DFT results

HSE06 ΔSCF on r²SCAN+rVV10 geometries run on hydroxylated monoclinic ZrO2(-111), with 4.5 bridging OH per nm², surface Zr atom (bonded to 6 O, and to N of the adsorbate; 1.5 Å below the adsorbate-free surface's top heavy atom; one of 2 alike) beside the adsorbed product of the step O-H* + ZrCp(NMe2)3 → O-Zr(C5H5)(NMe2)2* + HNMe2, coverage 0.75 per nm² (remark: its lab check passed, but had no case like this; the product may have lower forms; less sure for a transition metal in a compound) finished: core-level Zr 3d5/2 binding-energy shift (relative to the substrate's own line) = -0.05 eV